DFT (PBEsol) run on ordered Sc2S2.5Se0.5 [C2/m, No. 12] finished: frequency of the lowest Γ-point optical mode (negative values denote imaginary frequencies) = 84.92 cm^-1
rVV10 run on Mn1 S6 V2 [C2/m, No. 12] finished: frequency of the lowest Γ-point optical mode (negative values denote imaginary frequencies) = -119.4 cm^-1